{"formula": "binding of C10H12N2O8⁴⁻ to [Au(H2O)4]³⁺ in water to give [Au(C10H13N2O8)(OH)]⁻ and 3 H2O", "case": "ligand, in any protonation state: ethylenediaminetetraacetate", "xc": "ωB97M-V/C-PCM//B3LYP-D4 with no outer waters", "remark": "the same calculation in ωB97M-V/SMD missed its lab check", "common logarithm of the equilibrium binding constant at 25 °C": 117.1}
{"formula": "[Ir(H2O)6]³⁺ + C6H4N3⁻ ⇌ [Ir(C6H5N3)(OH)(H2O)4]²⁺ + H2O in water", "case": "ligand, in any protonation state: benzotriazole", "xc": "r2SCAN-D4/SMD//B3LYP-D4 with 12 explicit outer waters", "remark": "the same calculation in ωB97M-V/SMD missed its lab check; the method's mean absolute error on like measurements is 2.9 log units", "common logarithm of the equilibrium binding constant at 25 °C": 16.0}
{"formula": "complexation equilibrium [In(C5H7O2)(H2O)4]²⁺ + C5H7O2⁻ ⇌ [In(C5H7O2)2(H2O)2]⁺ + 2 H2O in water", "case": "ligand, in any protonation state: acetylacetonate", "xc": "r2SCAN-D4/SMD//B3LYP-D4 with no outer waters", "remark": "the same calculation in ωB97M-V/SMD missed its lab check; the method's mean absolute error on like measurements is 10.1 log units; a structure keeps a stray imaginary mode", "common logarithm of the equilibrium binding constant at 25 °C": 17.2}
{"formula": "displacement of 2 H2O from aqueous [Ce(H2O)8]³⁺ by one C3H6NO2⁻ anion to form [Ce(C3H6NO2)(H2O)6]²⁺", "case": "ligand, in any protonation state: β-alaninate", "xc": "ωB97M-V/SMD//B3LYP-D4 with 12 explicit outer waters", "remark": "this method missed its lab check; the method's mean absolute error on like measurements is 2.5 log units", "common logarithm of the equilibrium binding constant at 25 °C": 2.9, "standard free energy of reaction (ΔG°_r, 25 °C) [kJ/mol]": -16.8}
{"formula": "complexation equilibrium [Ba(H2O)9]²⁺ + C5H7O2⁻ ⇌ [Ba(C5H7O2)(H2O)7]⁺ + 2 H2O in water", "case": "ligand, in any protonation state: acetylacetonate", "xc": "PBE0-D3(BJ)/SMD//B3LYP-D4 with 12 explicit outer waters", "remark": "the same calculation in ωB97M-V/SMD missed its lab check; the method's mean absolute error on like measurements is 3.3 log units", "common logarithm of the equilibrium binding constant at 25 °C": 6.6}
{"formula": "complex formation equilibrium [Ga(C2H8N2)2(H2O)2]³⁺ + C2H8N2 ⇄ [Ga(C2H8N2)3]³⁺ + 2 H2O in aqueous medium", "case": "ligand, in any protonation state: ethylenediamine", "xc": "ωB97M-V/SMD//B3LYP-D4 with 12 explicit outer waters", "remark": "this method missed its lab check; the method's mean absolute error on like measurements is 2.5 log units; a structure keeps a stray imaginary mode", "common logarithm of the equilibrium binding constant at 25 °C": 9.3, "standard free energy of reaction (ΔG°_r, 25 °C) [kJ/mol]": -53.2}
{"formula": "aqueous equilibrium [Ru(SO4)(H2O)5] + SO4²⁻ ⇌ [Ru(SO4)2(H2O)4]²⁻ + H2O", "case": "ligand, in any protonation state: sulfate", "xc": "r2SCAN-D4/SMD//B3LYP-D4 with no outer waters", "remark": "the same calculation in ωB97M-V/SMD missed its lab check; the method's mean absolute error on like measurements is 10.1 log units; a structure keeps a stray imaginary mode", "common logarithm of the equilibrium binding constant at 25 °C": 9.7}
{"formula": "the aqueous equilibrium [Mn(H2O)6]²⁺ + I⁻ ⇌ [MnI(H2O)5]⁺ + H2O", "xc": "ωB97M-V/SMD//B3LYP-D4 with no outer waters", "remark": "this method missed its lab check; the method's mean absolute error on like measurements is 9.3 log units", "common logarithm of the equilibrium binding constant at 25 °C": 3.8, "standard free energy of reaction (ΔG°_r, 25 °C) [kJ/mol]": -21.8}
{"formula": "formation of [Mn(C2H4NO2)2(H2O)2] and 2 H2O from [Mn(C2H4NO2)(H2O)4]⁺ and C2H4NO2⁻ in aqueous solution", "case": "ligand, in any protonation state: glycinate", "xc": "r2SCAN-D4/SMD//B3LYP-D4 with 12 explicit outer waters", "remark": "the same calculation in ωB97M-V/SMD missed its lab check; the method's mean absolute error on like measurements is 2.9 log units", "common logarithm of the equilibrium binding constant at 25 °C": 1.3}
{"formula": "formation of [Mo(SO4)(H2O)5]⁺ and H2O from [Mo(H2O)6]³⁺ and SO4²⁻ in aqueous solution", "case": "ligand, in any protonation state: sulfate", "xc": "PBE0-D3(BJ)/SMD//B3LYP-D4 with no outer waters", "remark": "the same calculation in ωB97M-V/SMD missed its lab check; the method's mean absolute error on like measurements is 10.0 log units", "common logarithm of the equilibrium binding constant at 25 °C": 18.7}
{"formula": "binding of C2H4O7P2⁴⁻ to [Mn(H2O)6]³⁺ in water to give [Mn(C2H5O7P2)(OH)(H2O)3]⁻ and 2 H2O", "case": "ligand, in any protonation state: 1-hydroxyethane-1,1-diphosphonate", "xc": "r2SCAN-D4/SMD//B3LYP-D4 with 12 explicit outer waters", "remark": "the same calculation in ωB97M-V/SMD missed its lab check; the method's mean absolute error on like measurements is 2.9 log units", "common logarithm of the equilibrium binding constant at 25 °C": 27.5}
{"formula": "[Ru(C2H3O2)(H2O)5]⁺(aq) + C2H3O2⁻(aq) ⇌ [Ru(C2H3O2)2(H2O)4](aq) + H2O", "case": "ligand, in any protonation state: acetate", "xc": "ωB97M-V/SMD//B3LYP-D4 with 12 explicit outer waters", "remark": "this method missed its lab check; the method's mean absolute error on like measurements is 2.5 log units", "common logarithm of the equilibrium binding constant at 25 °C": 4.4, "standard free energy of reaction (ΔG°_r, 25 °C) [kJ/mol]": -25.3}